Calculated properties

rev-vdW-DF2//r2SCAN+rVV10 run on AlMe3 adsorbate on Si(100)-(2×1) with every dimer atom carrying one Cl, 0.85 intact molecules per nm² (remark: not checked against measurements; at best metastable, as a reacted form is lower in r2SCAN+rVV10) finished: adsorption energy referenced to half a gas-phase Al2Me6 dimer = 0.10 eV
rev-vdW-DF2 run on the reaction MoO2(HCl)NCl* → MoO2NCl* + HCl* on Mo/N-terminated β-Mo2N(001) (remark: this method missed its lab check; only an estimate, as no saddle converged) finished: intrinsic activation energy of the surface step, from the adsorbed reactant = 0.20 eV
harmonic transition-state theory on optB88-vdW//rev-vdW-DF2 run on dissociation of adsorbed AlH(CH3)Cl into AlH(CH3)* and Cl* on Al-terminated Al3Ti(110) (remark: the same calculation in rev-vdW-DF2 missed its lab check on barriers) finished: log10 of the forward rate constant in s⁻¹ at 200 °C = 10.5, log10 of the forward rate constant in s⁻¹ at 300 °C = 10.9, log10 of the forward rate constant in s⁻¹ at 400 °C = 11.2, log10 of the reverse rate constant in s⁻¹ at 300 °C, per site at unit coverages = 12.6, log10 γ at 300 °C, γ = reaction probability per gas-surface collision = 0.0
r2SCAN run on rocksalt magnesia, magnesium-site lanthanum (LaMg), net charge +1 e finished: d(La–O) for the 6 closest O atoms = 2.28 Å, force constant k of the La–O stretch (6 nearest O atoms) = 8.2 eV/Å²
ωB97M-V//ωB97X-D3(BJ) run on gaseous Al(OAc), name: (acetato)aluminium finished: Al 3s character of the orbital vacated on vertical ionization = 62 %, O 2p character of the orbital vacated on vertical ionization = 16 %, Al 3p character of the orbital vacated on vertical ionization = 15 %, root-mean-square (RMS) radius of the orbital from which the electron is removed in vertical ionization = 1.8 Å
DD-PBE0 on HSE06 geometries run on wurtzite gallium(III) nitride, nitrogen on the gallium site (NGa), charge -1, spin 1/2, about Cs symmetry, nucleus: Ga with 4 N at 1.86 to 1.97 Å, 3.45 Å from the atom with the most spin finished: ⁶⁹Ga nuclear quadrupole coupling eQV_zz/h = -26.9 MHz, net unpaired spin inside the atomic Voronoi polyhedron = 0.001 electrons
HSE06 run on F-doped amorphous In-Zn-O (one F_O, In:Zn = 1:5), 3-site mean, nearest neighbours of the replaced O: 1 In, 3 Zn (remark: a learned potential made the glass; not checked against measurements; some of its traps are shallow in r2SCAN, and may ionise in a larger cell) finished: (+/-) transition level below the conduction band = -0.77 eV
RPA@PBEsol on r2SCAN+rVV10 geometries run on bilayer of H-MoSTe (Te-Mo-S from the bottom) on WSe2 midway between AbA BcB and AbA CaC stacking, atomic planes listed from the bottom, A/B/C for anions, layers strained to share one in-plane unit cell (remark: not checked against measurements; sensitive to the layer spacing, which this method didn't relax) finished: E − E(AbA BcB) = 9.85 meV per unit cell
ωB97M(2)//PBE0-D3(BJ) run on gas-phase reaction SiH2(NHtBu)2 → SiH2(NHtBu) + NHtBu (remark: not checked against measurements) finished: bond dissociation energy at 298 K (as an enthalpy) = 425.4 kJ/mol
r2SCAN-D4/SMD//B3LYP-D4 with no outer waters and a literature proton hydration energy run on aqueous half-reaction [MoOF3(H2O)2] + e⁻ ⇌ [MoF3(OH)2(H2O)]⁻ (remark: the same calculation in ωB97M-V/SMD missed its lab check; the method's mean absolute error on like measurements is 0.26 V) finished: standard redox potential (vs. SHE) = -0.70 V
PBE0-D3(BJ)//ωB97X-D3(BJ) run on gas-phase dissociative electron attachment e⁻ + Mo(NtBu)2Br → Mo(NtBu)Br⁻ + NtBu (remark: not checked against measurements) finished: thermochemical threshold E_th(0 K) = 3.24 eV
r2SCAN run on wurtzite ZnO in P63mc, Mg on Zn's site next to a vacancy of Zn, charge -2 (remark: such values missed their lab check) finished: initial-state O 1s BE shift vs. pristine bulk (one atom, 1.4 Å from defect center) = -2.22 eV, initial-state O 1s BE shift vs. pristine bulk (one atom, 2.2 Å from defect center) = -1.88 eV, initial-state O 1s core-level binding-energy shift relative to the perfect crystal, averaged over 2 atoms 2.6 Å from the defect center = -0.97 eV, initial-state O 1s core-level binding-energy shift relative to the perfect crystal, averaged over 2 atoms 3.3 Å from the defect center = -1.88 eV, initial-state O 1s BE shift vs. pristine bulk (one atom, 3.4 Å from defect center) = -1.04 eV
CCSD(T)//ωB97X-D3(BJ) run on gas-phase ion-pair formation e⁻ + Te(tBu)F → TeF⁻ + tBu⁺ + e⁻ (remark: not checked against measurements) finished: thermochemical threshold E_th(0 K) = 6.85 eV
ωB97X-D3(BJ) run on gaseous NiHBr⁻, doublet, anion of: bromohydridonickel finished: harmonic wavenumber of normal mode 1 of 4 in order of increasing frequency = 246 cm^-1, harmonic wavenumber of normal mode 2 of 4 in order of increasing frequency = 446 cm^-1, harmonic wavenumber of normal mode 3 of 4 in order of increasing frequency = 448 cm^-1, harmonic wavenumber of normal mode 4 of 4 in order of increasing frequency = 1716 cm^-1
r2SCAN run on Ti-doped monoclinic HfO2 (P21/c) with 6.25% of cation sites substituted, epitaxially strained to the (111) plane of the polar phase at 0% biaxial strain, in its own lowest-energy orientation, single Hf30Ti2O64 SQS (remark: not checked against measurements; the monoclinic phase is strongly distorted) finished: short lattice constant of the pseudocubic cell = 5.043 Å, intermediate pseudocubic lattice constant = 5.157 Å, length of the longest pseudocubic cell edge = 5.398 Å
r2SCAN ΔSCF on r2SCAN+rVV10 geometries run on (101)-oriented α-cristobalite SiO2 with a single-silanol surface concentration of 4.9 × 10¹⁴ cm⁻², Ti atom (bonded to 4 O, and to O of the surface) of intact adsorbed Ti(OEt)4, adsorbed at a surface density of 0.61 × 10¹⁴ per cm² (remark: its lab check passed, but had no case like this; its calibration, in a metal, may not carry over; less sure for a transition metal in a compound) finished: BE(Ti 2p3/2) relative to E_vac of the surface prior to adsorption (single-line experimental calibration) = 462.60 eV